Formula	Symmetry	Case	Functional	Remark	Result
TlAlF4	C2/c	neutral F vacancy (2-fold site), 24-atom cell, from the pure elements	DFT (PBEsol)	-	defect formation enthalpy ΔH_f 6.57 eV
Sc5As4Se	I4/m	neutral Sc vacancy (next to 5 As and 1 Se), 30-atom cell	r2SCAN meta-GGA	-	mean outward NN displacement Δr around the defect 0.023 Å; largest host-atom relaxation distance 0.058 Å
Sc3Rh4Cu (10-10)	R-3m, no. 166	film thickness 5.1 Å	PET-OMat-S (machine-learned potential)	-	surface energy σ 1.72 J/m^2
CoTeMoO6	P21212, no. 18	two-dimensional (2D) nanosheet, 2 layers thick	LDA+U	not the ground state	largest on-site spin moment 2.630 μ_B
YSc3C2S2	P3m1, no. 156	neutral vacant Sc site (site 3 of 3), simulation box of 32 atoms	GAM	-	theoretical HOMO-LUMO gap 0.000 eV
La8P3NTe4	R-3m, no. 166	neutral vacant La site (next to 3 P and 3 Te), 32-atom simulation cell, with respect to the elemental phases	r2SCAN meta-GGA	-	defect formation enthalpy ΔH_f 3.77 eV
PdNiSn4	P4/mmm	(101) surface, 7.3 Å film	DFT (PBEsol)	-	workfunction 4.37 eV
ordered AgSn0.5Si0.5Te2	Fmm2, no. 42	-	HSE06 hybrid DFT	-	theoretical maximum bandgap in the neighbourhood of the Fermi energy 0.679 eV; theoretical HOMO-LUMO gap 0.679 eV
wurtzite ZnSe	P63mc, no. 186	Sc atom occupying a Zn lattice site, substitution level 1/24	r²SCAN+D3(BJ)	doubtful	substitutional energy -0.53 eV
Li2MgZrSe2S2	P2/m, no. 10	-	DFT-LDA	-	electron band mass 0.30 m0
MgCrPd6	Pmmm, no. 47	-	r2SCAN meta-GGA	-	unit-cell edge length a 3.912 Å; unit-cell edge length b 3.915 Å; c lattice constant 7.811 Å
BaGa2Si2	Cmcm, no. 63	-	rev-vdW-DF2	-	near-Fermi-level density of states (DOS, window half-width ≈ 0.2 eV) 0.163 states/eV per atom